Computed values

formula & symmetry & system & functional & result \\
\hline
Mg$_{3}$WO$_{6}$ & R-3 & - & hybrid DFT (HSE06) & calculated band gap 4.84 eV \\
SrPa$_{2}$O$_{6}$ & P-31m & $\mathrm{F_{O}}$ defect & the study of a defect in HSE06 (on r2SCAN's structures) & dopant donor ionisation energy from the conduction-band edge calculated with HSE06 0.43 eV; HSE06-calculated depth ΔE of the deepest defect level from the closer of E$_{c}$ and E$_{v}$ 0.43 eV \\
SiI$_{3}$ (hexaiododisilane) & Pnma & - & HSE06+D3 & calculated min. direct gap 3.69 eV; calculated E$_{g}$^SOC 3.47 eV; calculated density 4.34 g cm⁻³; formation energy with respect to competing phases -10 meV per atom \\
Ni$_{4}$Pd & Immm & - & DFT (r2SCAN) & calculated band gap 0.00 eV \\